Computed values

According to RPBE, Al1 B1 In1 N3 [No. 4] has an electron band mass of 0.37 m0.
At the GLLB-SC level, Ga3 In1 O6 [No. 146] (-2.25% uniaxial deformation along [0001]) shows an electron band mass of 0.26 m0.